DFT results

compound & symmetry & system & theory & remark & result \\
\hline
ordered Ta0.5Nb0.5C & R-3m & scandium on the tantalum site (Sc_Ta), 1 in every 8 substituted & PET-OMat-S (machine-learned potential) & - & substitution energy E_sub -0.92 eV \\
zincblende MgSe & - & (1 1 0) facet, 10.5 Å thick film & HSE06@PBE & - & valence band maximum below the vacuum level 6.77 eV \\
RuTiSn2Ba4O12 & I4/mmm & - & PBE & - & volume per atom 14.1 Å^3/atom \\
ordered Mg0.2Cd0.8Se & R3m & (11-20) facet, 4.4 Å thick film & PBE & - & valence band maximum below the vacuum level 5.87 eV \\
FeMgClBr3 & - & two-dimensional crystal & LAK & doubtful & calculated electronic band gap 0.64 eV \\
GaAl3Te3Se & Immm & - & r2SCAN & - & ρ_calc 5.319 g/cm3; ⟨dNN⟩ 2.783 Å; lattice parameter along the a axis 5.768 Å; b 5.793 Å; length of lattice vector c 11.44 Å; avg. distance from Al to its 6 NNs 2.875 Å \\
ordered AgBr0.25I0.75 & P3m1 & - & PBEsol & - & lattice parameter along the a axis 9.037 Å; length of lattice vector c 14.65 Å \\
ordered Hf0.75Zr0.25O2 & I-42m & silicon on the hafnium site (Si_Hf) (site 1 of 2), 1 in every 6 substituted & PBEsol & - & calculated widest gap in the density of states around EF 4.031 eV; calculated energy gap between occupied and unoccupied states 4.031 eV \\
BiSbS3 & Cm & - & PBE+D3(BJ) & - & avg. interlayer spacing 9.088 Å \\
defect stannite Ga2ZnS4 & - & (1 0 1) facet, 9.3 Å thick film & PBEsol & - & calculated electronic band gap 2.06 eV \\
Ni2GeSi & Pmc21 & (010) surface, 5.7 Å film & revPBE & - & electronic density of states near the Fermi level (within about 0.2 eV) 0.668 states/eV per atom \\
zinc-blende Si0.5Ge0.5 & - & (1 1 0) facet, 9.9 Å thick hydrogen-passivated film & HSE06 & - & valence band maximum below the vacuum level 4.94 eV \\